the first intermediate in the aqueous cleavage of the Ta-O bond of TaO(OH)2-OTaO(OH)2 (a cluster model of Ta2O5) by HF, 4 further explicit waters, etchant at 1 mol/L, a path on which the metal first binds the new group; at this point: with the bond whole and a new group other than water on the metal by ωB97M-V/SMD//B3LYP-D4 → Ta–O(leaving group) Wiberg bond index 0.97, central Ta atomic charge (IAO) 2.03 e, IAO-derived partial atomic charge on the O being displaced -0.80 e, bond order (Wiberg) of the new Ta–F linkage 0.60